crystal & symmetry & system & functional & remark & result & expt. \\
\hline
O dopant on the N sublattice at the (101̄0)-plane 180° domain wall in wurtzite AlN & - & the zigzag inversion boundary IDB*, at -2% biaxial strain across the polar axis, charge +1, one defect per 92 Å² of wall & PBEsol on r2SCAN+rVV10 geometries & not checked against measurements; uncorrected for its images' field, which can attract the wall & E_b to the domain wall (positive if attractive) 0.150 eV; absolute difference in defect energy between the two domains 0.000 eV & - \\
argutite (germanium dioxide) & - & Zn(Ge) center & DD-RSH-CAM & - & closest zinc–oxygen distance, charge state 0 1.93 Å; off-centre displacement of the Zn atom at charge 0 0.13 Å; closest zinc–oxygen distance, charge state -1 1.96 Å; off-centre displacement of the Zn atom at charge -1 0.00 Å; closest zinc–oxygen distance, charge state -2 2.02 Å; off-centre displacement of the Zn atom at charge -2 0.00 Å & - \\
silicon & Fd3̄m & ordered substitutional alloy with As occupying 1/32 of the Si sites, neutral Si31As cell of symmetry I-43m, in shear on (111) along [11-2], other stresses relaxed & r2SCAN & not checked against measurements; earlier instabilities weren't tested & ideal shear strength (ISS) taken as the first peak in true stress 9.06 GPa; engineering shear strain at peak shear stress 38.5 %; change in ideal shear strength relative to the pure host -4.2 % & - \\
amorphous ZrSiO₄ network & - & reaction Zr-O + H2O → Zr-OH + H-O of one molecule with one Zr-O bond, at one 1.99 Å bond picked as typical, with the attacked Zr bonded to 8 O, and the leaving O to 1 Si and 1 Zr at an angle of 160° to the bond & PBE0-D3(BJ) on r2SCAN+rVV10 geometries & barely checked against measurements; a learned potential made the glass; other bonds change too; probably about 0.2 eV too low, to judge by coupled cluster on molecules; the search is unsure in glasses with a metal; the attacked bond doesn't fully break; a higher saddle may lie on the way & reaction barrier measured from the free molecule and the empty glass 1.56 eV & - \\
amorphous oxide with a metal composition of In:Ga:Zn = 4:2:3 & - & O atom (bonded to 3 In; 3.10 Å from the defect) at interstitial H (charge -1; as H on metal; nearest metals In at 1.9 Å, In at 2.1 Å, In at 3.0 Å, Zn at 3.3 Å and Ga at 3.6 Å) & r2SCAN & not checked against measurements; a learned potential made the glass; usually not the lowest form at this charge; without the cell's charged background, about 0.2 eV higher per unit of positive charge; with the core hole its sign may differ & initial-state ΔBE(O 1s) vs. the O mean in the defect-free film -0.73 eV; O 1s binding energy shift in the initial-state approximation, relative to the same atom without the defect -0.13 eV & - \\
reduced-density amorphous InGaZnO₄ (ρ = 5.24 g cm⁻³) & - & In atom (bonded to 4 O; to 5 O without the defect; 2.46 Å from the defect) at an O vacancy (charge 0; the missing O was bonded to 1 In, 2 Ga and 1 Zn; nearest metals Zn at 1.7 Å, Ga at 1.8 Å, Ga at 1.9 Å, In at 2.5 Å and Zn at 3.7 Å) & HSE06 on r2SCAN geometries & such values missed their lab check, which had only other elements; a learned potential made the glass & indium-115 quadrupolar coupling C_Q 304 MHz & - \\
romarchite (tin monoxide) & - & Si(O) center, in the growth that favours it most, with chemical potentials relative to the elements of -3.29 eV for Si and -2.93 eV for O & r2SCAN+rVV10 with HSE06 band edges & an unsure finite-size correction; not checked against measurements & formation energy E_f of the defect with charge 0 for a Fermi level at the top of the valence band 7.17 eV; formation energy E_f of the defect with charge -2 for a Fermi level at the top of the valence band 7.93 eV; formation energy with the Fermi level at midgap 7.17 eV & - \\
Si nitride Si-N scission by H₃PO₄ (Si(OH)₃-NHSi(OH)₃ cluster, aqueous phase) & - & 3 further explicit waters, etchant at 1 mol/L, associative path & LC-ωPBE-D3(BJ)/SMD//B3LYP-D4 & this method missed its lab check & Gibbs free energy of association of the separated reactants into the reactant complex at 25 °C 17.8 kJ/mol; ΔG_TS1 relative to the sum of the isolated reactants (Si–O bond making, T = 25 °C) 37.1 kJ/mol; Gibbs free energy change for forming the intermediate adduct from the separated reactants at 25 °C 11.8 kJ/mol; ΔG(isolated reactants → transition state 2) for cleavage of the Si–N bond at 25 °C 32.5 kJ/mol; ΔG_PC relative to isolated reactants (T = 25 °C) -50.7 kJ/mol & - \\
gas-phase reaction cyclo[CH2CH2CH2CH2CH2CH2CHCH] → cyclo[CH2CH2CH2CHCHCH2CHCH] + H2 & - & - & r2SCAN-D4//PBE0-D3(BJ) & not checked against measurements & molar reaction enthalpy at 298 K 109.4 kJ/mol & - \\
SiO₂ on pseudomorphic Si₀.₇₅Ge₀.₂₅(110) with the in-plane lattice constant of Si & - & Si dangling bond (backed by three Si, a centre of the Pb family) near the interface, 0.8 Å into the Si0.75Ge0.25 from interface 2 & HSE06 & one site in one model; this method missed its lab check & isotropic Si-29 hyperfine coupling constant of the atom with the largest spin density, charge state 0 -291.6 MHz & - \\
amorphous oxide with a metal composition of In:Ga:Zn = 3:1:1 & - & O atom (neighbours Ga at 1.88 Å (which has 4 O), In at 2.15 Å (3 O), In at 2.24 Å (5 O), In at 2.52 Å (6 O); 3.09 Å from the defect) at an O vacancy (charge +1; the missing O was bonded to 2 In and 1 Zn; nearest metals In at 1.5 Å, In at 2.5 Å, Zn at 2.7 Å, Ga at 3.2 Å and In at 3.5 Å) & r2SCAN & a learned potential made the glass; this form is never the stable one in HSE06 & atomic s spin population ρ_s in the PAW sphere 0.005 electrons; on-site p spin magnetisation within the PAW radius 0.055 electrons & - \\
sapphire (alumina) & - & Rhᵢ center, net spin 0 μB at charge -1 and 1 μB at charge -2 & r2SCAN & the same atoms are lower as another defect; from an extrapolated curve; such values missed their lab check & Franck–Condon relaxation energy in charge state -2 after a vertical transition from charge state -1 1.50 eV; Huang–Rhys S of the final charge state -2 after a vertical transition at the geometry of charge state -1 41 & - \\
amorphous SiO2 with 4.1 OH per nm² & - & tricarbonyl(trimethylenemethane)ruthenium adsorbed on a full inhibitor layer of (3-aminopropyl)triethoxysilane (bound by APTES + H* → SiC7H18NO2* + C2H6O; 1.4 per nm²), less one molecule per cell,, 1.45 nm² cell & r2SCAN+rVV10 & one patch of a glass that a learned potential made; the slab has a lower form & minimum Ru(molecule)–H(surface) distance 2.78 Å; z(Ru, precursor) − z(top heavy atom, undisturbed layer) -0.8 Å; net molecular charge in the adsorbed state (Bader partitioning) 0.03 e & - \\
reaction PdO(g) → Pd(g) + O(g) & - & - & ωB97M-V//ωB97X-D3(BJ) & not checked against measurements & energy required to break the bond at T = 0 K 2.15 eV & - \\
polar orthorhombic (Pca21) Hf0.5Zr0.5O2 with La on 6.25% of the cation sites and compensating vacancies on 1.56% of the O sites & - & clamped to the polar phase's (001) plane at +3% biaxial strain, in its own lowest orientation, one quasi-random Hf15Zr15La2O63 cell & HSE06 on r2SCAN+rVV10 geometries & not checked against measurements & energy relative to the polar o-phase (Pca2_1) film -23.0 meV per formula unit & - \\
reaction 3 Ir(CH2CHCH2)3(g) + 5 SiH4(g) → Ir3Si5(s) + 9 CH3CHCH2(g) + 11/2 H2(g) & - & - & RPBE//rev-vdW-DF2 & this method missed its lab check, putting depositions too far uphill & ΔE_elec of reaction -12.75 eV; free energy change of the reaction at 200 °C, 1 bar of each gas -17.31 eV; free energy change of the reaction at 300 °C, 1 bar of each gas -18.32 eV; free energy change of the reaction at 400 °C, 1 bar of each gas -19.33 eV & - \\
amorphous Si₃N₄ network & - & reaction Si-N + H2S → Si-SH + H-N of one molecule with one Si-N bond, at one 1.65 Å bond picked for a low transition state and for a low product, with the attacked Si bonded to 4 N, and the leaving N to 3 Si at angles of 118° and 132° to the bond & r2SCAN+rVV10 & this method missed its lab check on reaction energies; a learned potential made the glass; the molecule splits at another bond first; the attacked bond doesn't fully break & reaction energy relative to the gas-phase molecule and the pristine glass (negative = exothermic) 0.36 eV & - \\
gaseous Ru(PhEt)(chd) & - & PhEt: ethylbenzene, chd: 1,3-cyclohexadiene & PBE0-D3(BJ) & - & magnitude of the dipole moment 1.98 D; highest occupied molecular orbital eigenvalue, ε_HOMO -5.34 eV; computed ε_LUMO − ε_HOMO 5.06 eV; zero-point vibrational correction 745.1 kJ/mol; standard molar entropy at 298 K 487 J/(mol K); harmonic ν̃ of the most intense IR band 3016 1/cm & - \\
vanadium & Im3̄m & Vac(V) (q = 0) center & PBEsol on rescaled r2SCAN geometries & not checked against measurements; run without spin, though r2SCAN would give the crystal moments & defect formation energy 2.6 eV & V (bcc, Im-3m): vacancy formation energy = 2.1 eV \\
bond cleavage in gaseous TeOBr₂⁻ yielding TeOBr⁻ and a neutral Br atom & - & - & ωB97M-V//ωB97X-D3(BJ) & not checked against measurements; a ground state's spin is unsure & energy of dissociation at 0 K 2.53 eV & - \\
gas-phase reaction GeCl3(NHtBu) → GeCl3 + NHtBu & - & - & CCSD(T)//PBE0-D3(BJ) & not checked against measurements & bond dissociation energy at 298 K (as an enthalpy) 341.9 kJ/mol & - \\
reaction AlBr* → Al* + Br* on the Al/Sc-terminated Al₃Sc(111) surface & - & - & r2SCAN+rVV10//rev-vdW-DF2 & the same calculation in rev-vdW-DF2 missed its lab check & energy barrier for the surface reaction from the adsorbed initial state 0.32 eV; apparent activation energy relative to the gas-phase reactant -2.23 eV & - \\
bare Ru(0001) & - & trichloro(cyclopentadienyl)hafnium adsorbed on a full inhibitor layer of aniline (bound by aniline → C6H6N* + ½ H2; 1.9 per nm²), less one molecule per cell,, 1.57 nm² cell, gas at 10 Pa & transition-state theory on optB88-vdW//r2SCAN+rVV10 & not checked against measurements; with estimated vibrations & log10 of the fractional coverage of physisorbed or chemisorbed intact molecules in equilibrium with the gas at 250 °C, not counting reactions 0.0 & - \\
amorphous oxide with a metal composition of In:Ga:Zn = 1:3:6 & - & Zn atom (bonded to 4 O; 3.70 Å from the defect) at an O vacancy holding one H (charge +1; as H on metal; the missing O was bonded to 2 Ga and 2 Zn; nearest metals Ga at 1.9 Å, Zn at 2.1 Å, Zn at 2.5 Å, Ga at 3.0 Å and Zn at 3.1 Å) & HSE06 on r2SCAN geometries & such values missed their lab check; a learned potential made the glass & ⁶⁷Zn quadrupolar coupling constant C_Q -12.5 MHz & - \\